Simulation summary

[GAM] RuInPb (Imma) (remark: doubtful: the cell and its end members may not have kept one structure): energy of mixing from RuIn2 and RuPb2 in the P4/mmm structure = 26.45 meV/atom